tetragonal Ba3 Cl4 Eu1 H4 [I4mm] by DFT-PBEsol -> incompressibility 38 GPa
orthorhombic Ba1 Bi2 Ca1 Hg1 [Cmc2$_{1}$] by SevenNet-l3i5 (machine-learned potential) -> incompressibility 27 GPa
tetragonal Ga1 Ni2 Pt1 [I-4m2] by DFT-PBEsol -> incompressibility 220 GPa
MgCo2P2 [Fmmm] by DFT-PBEsol -> incompressibility 167 GPa